Computed values

We ran optB88-vdW//r²SCAN+rVV10 on the reaction Mo(PhEt)2 → Mo(PhEt)* + PhEt* (Mo(PhEt)2 = bis(ethylbenzene)molybdenum) at a full inhibitor layer of acetylacetone (enol) (bound by Hacac → C5H7O2* + ½ H2; 3.3 per nm²) on bare Mo(110) (1.54 nm² cell) (remark: not checked against measurements; a structure isn't fully relaxed; from a constrained structure, not a true saddle; its electronic state is in doubt; the inhibitors move aside, over an unknown barrier) and found that its transition-state energy relative to the separated reactants is 7.98 eV, its barrier height measured from the adsorbed state is 8.91 eV and its increase in TS energy caused by the inhibitor, relative to the uninhibited surface, each at its best site is 10.91 eV.

When wurtzite AlN with Mg on 25% of the cation sites and Ti on 25% of the cation sites (stress-free, one quasi-random Al24Mg12Ti12N48 cell) is calculated with LDA (remark: the same calculation in r2SCAN+rVV10 missed its lab check), the squared thickness-mode coupling factor k_t² is 20.4 %.

We ran r²SCAN+rVV10 on adsorbed Al cluster of size n = 6 on Si(111) whose top Si atoms each carry one H (unreacted with the surface) (remark: this method missed its lab check; a lower flat form between the capping groups may have been missed; a larger cell may hold a lower, longer shape; rests on an intact structure that is metastable against reacting with the surface; the flat form may be barely stable, or a saddle; the heaped form may be barely stable, or a saddle) and found that its energy of the heaped or upright form less the flat-lying form is -1.08 eV.

We ran PBEsol on r²SCAN+rVV10 geometries on a free-standing (110) slab of monoclinic (P21/c) HfO₂ with 8 cation layers (with 3 × (O added as a peroxide) on each face per 38 Å² cell) (remark: not checked against measurements) and found that its surface energy σ (mean of both faces, relative to the crystal and free O2 at 0 K) is 2.05 J/m^2, its E − E_ref (ref.: bulk monoclinic P21/c with isolated O₂ at 0 K) is 606.7 meV per cation, its E_ads per O bound as peroxide (vs. bare film + O₂, negative if favorable) is 0.412 eV and its absolute difference in E_vac between the top and bottom surfaces is 0.01 eV.

When interstitial H in amorphous In-Ga-Zn-O with an In:Ga:Zn atomic ratio of 3:1:2 (168-atom sample no. 5) is calculated with HSE06 (remark: a learned potential made the glass; not checked against measurements; the RPA puts such levels lower in energy; the trap may ionise in a larger cell), the energy of the conduction band minimum relative to the (+1/-1) transition level, between each charge state's most favourable site is -0.81 eV.

We ran HSE06 on interstitial aluminum in beta-silicon nitride in No. 176 (remark: a lower state may be missing; a further charge may be stable; this method missed its lab check) and found that its highest stable charge state is 3 e.

When gaseous PtOCl (name: chlorooxoplatinum) is calculated with ωB97X-D3(BJ) (remark: a ground state's spin is unsure), the ω_harm (mode 1 of 3, numbered by increasing wavenumber) is 101 cm⁻¹, the ω_harm (mode 2 of 3, numbered by increasing wavenumber) is 412 cm⁻¹ and the ω_harm (mode 3 of 3, numbered by increasing wavenumber) is 900 cm⁻¹.

We ran B2GP-PLYP-D3(BJ)//ωB97X-D3(BJ) on the gas-phase dissociative electron attachment e⁻ + ZrCl2(OMe) → ZrCl2 + OCH3⁻ (remark: not checked against measurements) and found that its reaction threshold energy from thermochemistry at 0 K is 3.86 eV.

When surface-bound SiCl on the (111) facet of copper (0.9 nm² cell) is calculated with RPBE//rev-vdW-DF2 (remark: lies above a mixture of thinner and denser layers in rev-vdW-DF2), the E_f/adsorbate (mean) at 2.2 per nm², gas references SiH₄, HCl and H₂ is -0.66 eV.

When the reaction tBuCOOH → C5H10O2(CH3)* (in which the surface's Si-C bond parts, with what it took from the surface in brackets; tBuCOOH = pivalic acid) on methylated amorphous SiO2 (a model of SiOCH), with 2.8 Si-CH3 and 1.4 OH per nm² (1.45 nm² cell, gas at 10 Pa) is calculated with transition-state theory on HSE06-D3(BJ)//r²SCAN+rVV10 (remark: r2SCAN+rVV10 missed its lab check on sticking probabilities; one patch of a glass that a learned potential made; the slab may have a lower form; with estimated vibrations), the log10(k/s⁻¹) from the adsorbed state at 250 °C is -20.6.

When an O atom (bonded to 2 Al at 1.73 to 1.83 Å and 1 Hf at 2.15 Å; 0.6 Å into the amorphous Al2O3 from the interface) in a stack of orthorhombic HfO2(100) on amorphous Al2O3 is calculated with HSE06 (remark: one small model of the interface), the ground-state IAO charge of O is -0.87 e.

When tungsten at the silicon position in 4H-silicon carbide (on the 2a site with 4 C neighbours at a mean 1.88 Å) is calculated with DD-RSH-CAM (remark: spin-orbit coupling matters here, and is left out; less sure for a partly filled d or f shell; a charge may not be stable), the acceptor ionization energy (-/0) is 3.23 eV and the (-/0) acceptor level below the conduction band is 0.10 eV.

When the aqueous cleavage of the Si-O bond of SiF3-OB(OH)2 (a cluster model of borosilicate glass) by OH⁻ (3 further explicit waters, etchant at 1 mol/L, associative path) is calculated with PBE0-D3(BJ)/SMD//B3LYP-D4 (remark: this method missed its lab check), the G_rel of the product complex (25 °C, reference: infinitely separated reactants) is -80.0 kJ/mol.

We ran transition-state theory on rev-vdW-DF2//r²SCAN+rVV10 on the reaction OH* + tBuCOOH → O2CtBu* + H2O (tBuCOOH = pivalic acid) on amorphous Al2O3 with 7.2 OH per nm² (1.11 nm² cell, gas at 10 Pa) (remark: this method missed its lab check on sticking probabilities; includes a surface proton's move; one patch of a glass that a learned potential made; the slab has a lower form; with estimated vibrations) and found that its log10(k/s⁻¹) from the adsorbed state at 250 °C is 8.6.

When Y-substituted wurtzite AlN (8.33% of all cation sites) with substitution limited to every second c-plane cation layer (stress-free, Al44Y4N48 cell, uniform polarization reversal through the layered hexagonal structure) is calculated with HSE06 on r²SCAN+rVV10 geometries, the theoretical E_g (at the transition state) is 3.90 eV.

When diffusion of the Al vacancy along the Σ7 (321)[-111] symmetric tilt grain boundary in CsCl-type NiAl is calculated with RPBE (remark: not checked against measurements), the defect segregation energy with respect to bulk NiAl (negative = bound) is -0.43 eV.

When the gas-phase dissociative ionization e⁻ + B2Cl4 → BCl2BCl + Cl⁺ + 2 e⁻ (parent molecule: diboron tetrachloride) is calculated with CCSD(T)//ωB97X-D3(BJ) (remark: not checked against measurements), the reaction threshold energy from thermochemistry at 0 K is 17.66 eV.

When a wurtzite AlN(0001) film sandwiched between two Cr(110) electrodes under short-circuit boundary conditions (8 cation planes thick, bcc Cr strained to fit the film, abrupt single-domain model) is calculated with PBEsol with a finer k-mesh on r²SCAN+rVV10 geometries (remark: the same calculation in r2SCAN+rVV10 missed its lab check; includes any change in the interface's bonding), the change in the interfacial barrier E_C − E_F on ferroelectric switching (P away from minus toward the electrode) is -0.76 eV.

When dissociative electron attachment to gas-phase CClBr yielding Cl⁻ and CBr is calculated with r²SCAN-D4//ωB97X-D3(BJ) (remark: not checked against measurements), the reaction threshold energy from thermochemistry at 0 K is -0.15 eV.

We ran LDA on Ga-substituted polar orthorhombic Hf₀.₅Zr₀.₅O₂ with Ga on 6.25% of cation sites and 1.56% of the O sites vacant to compensate it (stress-free, one quasi-random Hf15Zr15Ga2O63 cell, uniform polarization reversal with oxygen crossing the cation planes, through Pbcm) (remark: not checked against measurements) and found that its ΔE_sw (switching barrier) is 136.1 meV per formula unit, its total energy change on polarization reversal with the dopant configuration frozen is 7.2 meV per formula unit and its P_s = ΔP/2 along the c axis is 70.5 μC/cm².

When a Zn atom (bonded to 4 O; 3.61 Å from the defect) at an O vacancy holding two H (charge 0; as two H on metals; the missing O was bonded to 2 Ga and 1 Zn; nearest metals Ga at 1.9 Å, Zn at 2.1 Å, Ga at 2.5 Å, Ga at 3.1 Å and Zn at 3.4 Å) in amorphous form of InGaZnO₄ is calculated with HSE06 on r²SCAN geometries (remark: such values missed their lab check; a learned potential made the glass), the ⁶⁷Zn quadrupolar coupling constant C_Q is 31.9 MHz.

We ran ωB97M-V//ωB97X-D3(BJ) on dissociative ionization of gaseous Al(SiH₃) by electron impact yielding Al⁺ + SiH₃ + 2 e⁻ (remark: not checked against measurements) and found that its reaction threshold energy from thermochemistry at 0 K is 8.13 eV.

When B₂H₆/Co(0001), clean surface (coverage 1.19 per nm², reacted: split into B2H5 (on Co) and H (on Co), 2 B-H bonds opened) is calculated with RPBE, the minimum B-Co distance between adsorbate B and surface Co is 2.10 angstrom.

We ran PBEsol on Fᵢ migration in Ir (iridium) (path: the lowest for long-range travel) (remark: this method missed its lab check) and found that its lowest principal value of the elastic dipole difference, saddle point minus orientation-averaged ground state (positive = expansive) is -3.0 eV, its middle principal value of the elastic dipole difference between the transition state and the orientational average of the ground state, positive for expansion is -0.4 eV and its largest principal value of the saddle-point elastic dipole tensor relative to the orientationally averaged ground-state dipole tensor (positive for lattice expansion) is 3.0 eV.

We ran transition-state theory on ωB97M-V//PBE0-D3(BJ) on the gas-phase reaction Se(OiPr)2 + H2O → Se(OH)(OiPr) + iPrOH (remark: not checked against measurements; the barrier from the reactants' complex may be much higher) and found that its log10 of the pseudo-first-order rate constant in s⁻¹ at 100 Pa of co-reactant and 200 °C is -11.1, its log10 of the pseudo-first-order rate constant in s⁻¹ at 100 Pa of co-reactant and 300 °C is -8.8 and its log10 of the pseudo-first-order rate constant in s⁻¹ at 100 Pa of co-reactant and 400 °C is -7.1.

When cleavage of the SnFBr–Br bond in gas-phase SnFBr₂ is calculated with CCSD(T)//ωB97X-D3(BJ) (remark: not checked against measurements), the 0 K bond dissociation energy is 1.21 eV.

When the ligand dissociation step on Ru(0001) (SiHOC(CF₃)(CHC(CF₃)(O))* → hfac* + SiH*) (hfac: hexafluoroacetylacetonate) is calculated with r²SCAN+rVV10//rev-vdW-DF2 (remark: not checked against measurements), the energy of reaction with all species adsorbed separately is -0.17 eV.

When the reaction Hf(MeCp)2Me(OMe) → Hf(MeCp)2(OMe)* + Me* (Hf(MeCp)2Me(OMe) = methoxo(methyl)bis(methylcyclopentadienyl)hafnium) at a full inhibitor layer of trimethoxy(propyl)silane (bound by Si(nPr)(OMe)3 → SiC5H13O2* + CH2O* + ½ H2; 2.0 per nm²) on clean tungsten (110) surface (1.48 nm² cell) is calculated with r²SCAN+rVV10 (remark: an unconfirmed saddle; the inhibitors move aside, over an unknown barrier), the partial charge of the reacting W atom at the transition state from Bader analysis is -0.02 e, the partial charge of the reacting Hf atom at the transition state from Bader analysis is 2.21 e and the partial charge of the reacting C atom at the transition state from Bader analysis is -0.40 e.

We ran rev-vdW-DF2 on an adsorbed SiH₃ layer on the Si-terminated (210) surface of TiSi (lattice constants b < c < a) (0.97 nm² cell) and found that its work function of the adsorbate-covered surface at 4.1 per nm² is 4.29 eV, its average net Bader charge on each adsorbate at 4.1 nm^-2 is -0.46 e, its work function of the adsorbate-covered surface at 5.1 per nm² is 4.59 eV, its average net Bader charge on each adsorbate at 5.1 nm^-2 is -0.36 e, its work function of the adsorbate-covered surface at 6.2 per nm² is 5.00 eV and its average net Bader charge on each adsorbate at 6.2 nm^-2 is -0.32 e.

We ran scalar-relativistic CCSD(T) on a free pair of neutral sodium and tellurium atoms (lowest electronic state found, classical scattering by the repulsive part of the potential, by centre-of-mass energy) (remark: not checked against measurements; the basis may hold a barely bound electron too tightly) and found that its transport cross section at 3000 eV is 0.515 Å².

When the gas-phase dissociative electron attachment e⁻ + Ir(C4H6) → Ir⁻ + 1,3-C4H6 (ligand: butadiene) is calculated with B2GP-PLYP-D3(BJ)//ωB97X-D3(BJ) (remark: not checked against measurements), the reaction threshold energy from thermochemistry at 0 K is 0.87 eV.

When a free pair of neutral titanium and cesium atoms (lowest electronic state found, head-on collision, by centre-of-mass energy) is calculated with scalar-relativistic r²SCAN (remark: not checked against measurements), the classical turning point at 300 eV is 0.876 angstrom, the classical turning point at 1000 eV is 0.615 angstrom and the classical turning point at 3000 eV is 0.4319 angstrom.